Computed values

Compound, Symmetry, System, Theory, Theoretical maximum gap around the Fermi energy [eV], Theoretical HOMO-LUMO energy gap ΔEHL [eV]
tetragonal Cs2NbSeCl5, I4mm, "S_{Se}, 1 in 4", DFT-HSE06, 2.711, 2.711
YSc2InN4, P2/m, "neutral In-on-Y antisite, 32-atom cell", DFT-HSE06, 2.055, 2.055
Rb2SiS3, C2/m, "Ge substituting for Si, 1 in 6", DFT-PBEsol, 2.474, 2.474
scheelite-type strontium molybdate, I41/a, -, DD-r2SCANH, 6.441, 6.441